r²SCAN+rVV10 predicts that a slab model of the antipolar orthorhombic Pbca Hf0.5Zr0.5O2 (011) surface (free-standing, 8 cation layers) (indices based on a 10.0 × 5.2 × 5.1 Å unit cell, layered Hf/Zr ordering, 3 adsorbed H2O per face, 73 Å² surface cell) (remark: not checked against measurements; sensitive to the arrangement of H) has a mean cation q_Bader (cation layer 1 from the higher-E_vac face) of 2.65 e, a mean cation q_Bader (cation layer 2 from the higher-E_vac face) of 2.67 e, a mean cation q_Bader (cation layer 3 from the higher-E_vac face) of 2.67 e, a mean cation q_Bader (cation layer 4 from the higher-E_vac face) of 2.67 e, a mean cation q_Bader (cation layer 5 from the higher-E_vac face) of 2.67 e and a mean cation q_Bader (cation layer 6 from the higher-E_vac face) of 2.67 e.